At the r2SCAN+rVV10 level, the reaction Ge-H* + AlMe2(OiPr) → Ge-AlMe(OiPr)* + CH4 (ligand exchange on a hydrogen-ended surface) on germanium (100)-(2×1) surface, dimer dangling bonds each saturated by one H (1.28 nm² cell) shows a transition-state interatomic distance of the H–C bond made in the reaction of 1.56 Å, a transition-state interatomic distance of the Al–Ge bond made in the reaction of 2.73 Å, a TS bond length of the Ge–H bond that is cleaved of 1.87 Å, a TS bond length of the Al–C bond that is cleaved of 2.08 Å and a lower bound on the imaginary frequency of the transition state of 1051 1/cm. According to r2SCAN+rVV10, the reaction O-H* + Al(iBu)3 → O-Al(iBu)2* + isobutane (Al(iBu)3 = triisobutylaluminium) on methylated a-SiO₂ representing SiOCH, with surface densities of 2.8 nm⁻² for Si-CH₃ and 1.4 nm⁻² for OH (1.45 nm² cell) (remark: one patch of a glass that a learned potential made; the slab may have a lower form) has a d_TS(H–C) of the bond formed in the reaction of 1.60 Å, a d_TS(Al–O) of the bond formed in the reaction of 1.91 Å, a d_TS(O–H) of the bond cleaved in the reaction of 1.11 Å, a d_TS(Al–C) of the bond cleaved in the reaction of 2.09 Å, a lower bound on the imaginary frequency of the transition state of 790 1/cm and a zero-point correction to the TS energy referenced to the separated reactants of -0.05 eV. According to r2SCAN+rVV10, the reaction O-H* + Hf(MeCp)2Me(OMe) → O-Hf(MeCp)2(OMe)* + CH4 (Hf(MeCp)2Me(OMe) = methoxo(methyl)bis(methylcyclopentadienyl)hafnium) on amorphous TiO₂ surface with an OH density of 4.1 nm⁻² (1.46 nm² cell) (remark: one patch of a glass that a learned potential made) has a d_TS(H–C) of the bond formed in the reaction of 1.49 Å, a d_TS(Hf–O) of the bond formed in the reaction of 2.23 Å, a d_TS(O–H) of the bond cleaved in the reaction of 1.10 Å, a d_TS(Hf–C) of the bond cleaved in the reaction of 2.51 Å and a lower bound on the imaginary frequency of the transition state of 699 1/cm. At the r2SCAN+rVV10 level, the reaction O-H* + Hf(MeCp)2Me(OMe) → O-Hf(MeCp)2(OMe)* + CH4 (first ligand exchange) on OH-terminated α-Al₂O₃(0001) with a bridging-OH coverage of 15.3 per nm² (1.37 nm² cell) shows a transition-state interatomic distance of the H–C bond made in the reaction of 1.45 Å, a transition-state interatomic distance of the Hf–O bond made in the reaction of 2.14 Å, a TS bond length of the O–H bond that is cleaved of 1.25 Å, a TS bond length of the Hf–C bond that is cleaved of 2.61 Å and a lower bound on the imaginary frequency of the transition state of 1368 1/cm. At the r2SCAN+rVV10 level, the reaction N-AlMe2* + NH3 → N-AlMe(NH2)* + CH4 (co-reactant's ligand exchange; following N-H* + AlMe3 → N-AlMe2* + CH4; the grafted Al is bonded to one N and two NH2 of the surface) on β-Si3N4(0001) with 6.0 NH2 and 6.0 NH per nm² (1.50 nm² cell) shows a transition-state interatomic distance of the H–C bond made in the reaction of 1.89 Å, a transition-state interatomic distance of the Al–N bond made in the reaction of 2.03 Å, a TS bond length of the N–H bond that is cleaved of 1.04 Å, a TS bond length of the Al–C bond that is cleaved of 2.94 Å and a lower bound on the imaginary frequency of the transition state of 223 1/cm. At the r2SCAN+rVV10 level, the reaction O-H* + RuCp2 → O-Ru(C5H5)* + CpH (first ligand exchange) on hydroxylated HfO₂ (monoclinic) (1̄11), 2.3 terminal + 2.3 bridging OH/nm^2 (1.31 nm² cell) (remark: the reference surface relaxed to a lower form) shows a transition-state interatomic distance of the H–C bond made in the reaction of 1.13 Å, a transition-state interatomic distance of the Ru–O bond made in the reaction of 2.94 Å, a TS bond length of the O–H bond that is cleaved of 1.84 Å, a TS bond length r(Ru–C), shortest of 5 bonds broken in the reaction of 2.19 Å, a TS bond length r(Ru–C), longest of 5 bonds broken in the reaction of 2.41 Å and a lower bound on the imaginary frequency of the transition state of 138 1/cm. At the r2SCAN+rVV10 level, the reaction O-H* + HfCp2Me2 → O-Hf(C5H5)2Me* + CH4 (HfCp2Me2 = bis(cyclopentadienyl)dimethylhafnium) on hydroxylated monoclinic ZrO₂ (1̄11) surface with a bridging OH density of 4.5 nm⁻² (1.33 nm² cell) shows a d_TS(H–C) of the bond formed in the reaction of 1.49 Å, a d_TS(Hf–O) of the bond formed in the reaction of 2.13 Å, a d_TS(O–H) of the bond cleaved in the reaction of 1.14 Å, a d_TS(Hf–C) of the bond cleaved in the reaction of 2.63 Å, a lower bound on the imaginary frequency of the transition state of 873 1/cm and a zero-point correction to the TS energy referenced to the separated reactants of -0.03 eV. At the r2SCAN+rVV10 level, the reaction O-H* + SnMe4 → O-SnMe3* + CH4 (first ligand exchange) on OH-terminated amorphous InGaZnO₄ (6.9 OH nm⁻²) (1.16 nm² cell) (remark: one patch of a glass that a learned potential made) shows a TS bond length of the new H-C bond of 1.27 Å, a TS bond length of the new Sn-O bond of 2.85 Å, a TS bond length of the scissile O-H bond of 1.41 Å, a TS bond length of the scissile Sn-C bond of 2.39 Å and a lower bound on the imaginary frequency of the transition state of 742 1/cm. According to r2SCAN+rVV10, the reaction O-InMe2* + H2O → O-InMe(OH)* + CH4 (co-reactant's ligand exchange; following O-H* + InMe3 → O-InMe2* + CH4; the grafted In is bonded to one O and one OH of the surface) on OH-covered wurtzite ZnO(0001) with 5.6 bridging OH groups per nm² (1.08 nm² cell) (remark: the polar slab has an unscreened field) has a transition-state interatomic distance of the H–C bond made in the reaction of 1.34 Å, a transition-state interatomic distance of the In–O bond made in the reaction of 3.38 Å, a TS bond length of the O–H bond that is cleaved of 1.32 Å, a TS bond length of the In–C bond that is cleaved of 2.48 Å and a lower bound on the imaginary frequency of the transition state of 1097 1/cm. According to r2SCAN+rVV10, the reaction C4H7O* + H2O → butanal + OH* at a full inhibitor layer of butanal (bound by butanal → C4H7O* + ½ H2; 4.0 per nm²) on W(110) (clean surface) (1.48 nm² cell) has a d_TS(H–C) of the bond formed in the reaction of 1.45 Å, a d_TS(O–H) of the bond cleaved in the reaction of 1.17 Å, a smallest of the 4 scissile carbon–tungsten bond distances at the transition state of 2.28 Å, a longest carbon–tungsten distance in the transition state among the 4 such bonds broken in the reaction of 2.55 Å, a d_TS(O–W) of the bond cleaved in the reaction of 2.02 Å and a lower bound on the imaginary frequency of the transition state of 1048 1/cm. According to r2SCAN+rVV10, the reaction Si-H* + HfCpCl3 → Si-HfCl3* + CpH (HfCpCl3 = trichloro(cyclopentadienyl)hafnium) on H-capped silicon (100)-(2×1) surface, one H on each atom of the dimers (1.18 nm² cell) (remark: the saddle may be that of another motion) has a d_TS(H–C) of the bond formed in the reaction of 1.18 Å, a d_TS(Hf–Si) of the bond formed in the reaction of 2.89 Å, a d_TS(Si–H) of the bond cleaved in the reaction of 2.60 Å and a lower bound on the imaginary frequency of the transition state of 22 1/cm. At the r2SCAN+rVV10 level, the reaction Me* + H* → CH4 (ligand's removal by adsorbed hydrogen; following CH4 → Me* + H*) on clean rhodium (111) surface (0.99 nm² cell) (remark: r2SCAN+rVV10's magnetism here may be an artefact; the reference surface isn't in its lowest form) shows a transition-state interatomic distance of the H–C bond made in the reaction of 1.56 Å, a TS bond length r(H–Rh), shortest of 3 bonds broken in the reaction of 1.63 Å, a TS bond length r(H–Rh), longest of 3 bonds broken in the reaction of 2.24 Å, a TS bond length r(C–Rh), shortest of 3 bonds broken in the reaction of 2.18 Å, a TS bond length r(C–Rh), longest of 3 bonds broken in the reaction of 3.58 Å and a lower bound on the imaginary frequency of the transition state of 954 1/cm. At the r2SCAN+rVV10 level, the reaction NH3(g) + CH3* → NH2* + CH4(g) (exchange with a surface group; the molecule's H atom bonds to the surface group's C atom, and the rest of the molecule stays on the surface) at a surface Ga atom on otherwise clean GaN(10-10), strained by −3.0% in its plane (a neighbouring N bears H, 1.24 nm² cell) shows a transition-state interatomic distance of the H–C bond made in the reaction of 1.25 Å, a TS bond length of the N–H bond that is cleaved of 1.60 Å, a TS bond length of the Ga–C bond that is cleaved of 2.23 Å and a lower bound on the imaginary frequency of the transition state of 641 1/cm. According to r2SCAN+rVV10, the reaction O-H* + AlMe2(OiPr) → O-AlMe(OiPr)* + CH4 (first ligand exchange) on amorphous Ta₂O₅ surface with an OH density of 4.7 nm⁻² (1.27 nm² cell) (remark: one patch of a glass that a learned potential made; the saddle covers only part of the step) has a transition-state interatomic distance of the H–C bond made in the reaction of 1.44 Å, a transition-state interatomic distance of the Al–O bond made in the reaction of 2.89 Å, a TS bond length of the O–H bond that is cleaved of 1.21 Å, a TS bond length of the Al–C bond that is cleaved of 2.08 Å and a lower bound on the imaginary frequency of the transition state of 999 1/cm. According to r2SCAN+rVV10, the reaction PH3(g) + CH3* → PH2* + CH4(g) (exchange with a surface group; the molecule's H atom bonds to the surface group's C atom, and the rest of the molecule stays on the surface) at a surface Ga atom on otherwise bare GaP(001)-(2×4) with surface heterodimers (a neighbouring P bears H, 2.36 nm² cell) has a transition-state interatomic distance of the H–C bond made in the reaction of 1.47 Å, a TS bond length of the P–H bond that is cleaved of 1.76 Å, a TS bond length of the Ga–C bond that is cleaved of 2.21 Å and a lower bound on the imaginary frequency of the transition state of 1280 1/cm. At the r2SCAN+rVV10 level, the reaction NH3(g) + CH3* → NH2* + CH4(g) (exchange with a surface group; the molecule's H atom bonds to the surface group's C atom, and the rest of the molecule stays on the surface) at a surface B atom next to Ga on otherwise H-terminated GaN(0001) (H on three top atoms in four, a neighbouring Ga bears H, 1.05 nm² cell) shows a transition-state interatomic distance of the H–C bond made in the reaction of 1.29 Å, a TS bond length of the N–H bond that is cleaved of 1.47 Å, a TS bond length of the B–C bond that is cleaved of 2.11 Å and a lower bound on the imaginary frequency of the transition state of 1138 1/cm.